Calculated properties

| compound | symmetry | system | theory | out-of-plane strain ε_⊥ for the (0001) orientation [%] |
|---|---|---|---|---|
| rhombohedral ZnCoOTe | R3m, no. 160 | +0.5% biaxial strain parallel to (0001) | DFT (PBE) | -0.523 |
| ZnLa2P2Te | P-6m2 | +1.5% biaxial strain in the (0001) plane | DFT (PBE) | -1.226 |
| rhombohedral BAlNP | R3m, no. 160 | +2% biaxial strain parallel to (0001) | DFT (PBEsol) | -0.590 |
| Ba3Au2 | R-3 | -1% biaxial strain in the (0001) plane | DFT (PBEsol) | 1.087 |